DFT (r2SCAN) predicts that BaCe2ZrN4 (space group Cmmm, no. 65) has a ρ of 7.27 g/cc, an energy relative to the most stable decomposition products of 103 meV per atom, an atomisation energy per atom of 5.87 eV per atom and a density of states at the Fermi level of 0.62 per eV per atom.
r²SCAN+rVV10 predicts that KLi2Sb (space group Fm-3m, no. 225) has a magnetic moment per atom of 0.00 μ_B/atom.
the study of doping limits (r²SCAN, against HSE06's band edges) gives Sr6HfO8 (space group Fm-3m) an n-type Fermi-level limit below EC of -0.24 eV and a p-type Fermi level limit above Ev of 1.46 eV.
DFT (r2SCAN) predicts that BaSnAs2 (space group C2/c, no. 15) has a volume per atom of 32.0 Å³ per atom.
r²SCAN+rVV10 predicts that Ca3MgRu2Si2 (space group P4/nmm, no. 129) has a shear modulus of 33 GPa and a Young's modulus E of 81 GPa.
hybrid DFT (HSE06) gives BGO (Bi4Ge3O12) a formation energy per atom of -1.47 eV per atom.
DFT (r2SCAN) predicts that tetragonal Ba2YTaO6 has a formation energy per atom of -3.48 eV per atom.
DFT (r2SCAN) predicts that ScHfSb (space group P63/mmc) (no spin) has a shear modulus of 36.6 GPa and a Young's modulus E of 97.6 GPa.
r²SCAN+rVV10 gives Cs2WO4 (space group Fmm2, no. 42) a magnetic moment per atom of 0.00 μ_B/atom.
r²SCAN+rVV10 gives Cu2HgSnTe4 (space group Pmn21) a formation energy per atom of -0.16 eV per atom.
r²SCAN+rVV10, against HSE06's band edges gives interstitial H in Ca3BiI3 (space group Pmmm) a distance of the deepest charge transition level from the closer band edge of 0.43 eV and an acceptor energy level EA measured from the top of the valence band of 0.43 eV.
DFT (r2SCAN) predicts that Ti5AlPb2 (space group P4/mmm, no. 123) has a highest magnetic moment on any atom of 0.75 μB, a magnetic polarization J of 0.00 T, a Fermi-level spin polarization magnitude of 0.00 % and an E(lowest non-FM order) − E(FM) of -10 meV per magnetic atom.
r²SCAN+rVV10 predicts that In3SbTe2 (space group P-3m1) has a shear modulus of 27 GPa and a Young's modulus E of 69 GPa.
DFT (r2SCAN) predicts that Hf6InN (space group R-3) has a magnetic moment per atom of 0.00 μ_B/atom.
DFT (r2SCAN) gives Li2MgGe (space group F-43m) a formation energy per atom of -0.37 eV per atom.
r²SCAN+U gives Cu2TiO3 (space group Pccm, no. 49) a shear modulus of 21 GPa and a Young's modulus E of 61 GPa.